Calculated properties

formula & space group & method & result \\
\hline
PdPtZn & Cm & DFT (r2SCAN) & Pd 4d electron count per atom (filled states) 9.5; mean energy of the filled palladium 4d states measured from the Fermi level -2.79 eV; Pt 5d electron count per atom (filled states) 9.2; mean energy of the filled platinum 5d states measured from the Fermi level -3.15 eV; Zn 3d electron count per atom (filled states) 10; mean energy of the filled zinc 3d states measured from the Fermi level -7.23 eV \\
BaCaAu2P2 & P-3m1 & DFT (r2SCAN) & electronic DOS at the Fermi energy 0.080 per eV per atom \\
Ba3YPtRuO9 & C2/m & DFT (r2SCAN) & Ba 5p electron count per atom (filled states) 5.9; mean energy of the filled barium 5p states measured from the valence band edge -11.71 eV; Y 4d electron count per atom (filled states) 1.4; mean energy of the filled yttrium 4d states measured from the valence band edge -3.46 eV; Pt 5d electron count per atom (filled states) 7.6; mean energy of the filled platinum 5d states measured from the valence band edge -3.88 eV \\
AuSnF & C2 & DFT (r2SCAN) & electronic DOS at the Fermi energy 0.20 per eV per atom \\
Sc6PtSb2 & P-62m & DFT (r2SCAN) & average Bader volume per Sc atom 13.7 Å³; average Bader volume per Pt atom 40.1 Å³; average Bader volume per Sb atom 40.3 Å³ \\
ScFe2Si2 & Pbcm & DFT (r2SCAN) & shortest Fe–Si bond length 2.26 Å; shortest Sc–Si bond length 2.73 Å \\
SrCuSeF & P4/nmm & GW (G0W0@r2SCAN) & VBM quasiparticle weight Z 0.74; QP weight at the CBM 0.81 \\
La2AgSb & P4/mmm & r2SCAN+rVV10 & imaginary part of the interband dielectric function at 0.5 eV 35; imaginary part of the interband dielectric function at 0.75 eV 37; imaginary part of the interband dielectric function at 1 eV 32; imaginary part of the interband dielectric function at 1.25 eV 23; imaginary part of the interband dielectric function at 1.5 eV 17; imaginary part of the interband dielectric function at 2 eV 12 \\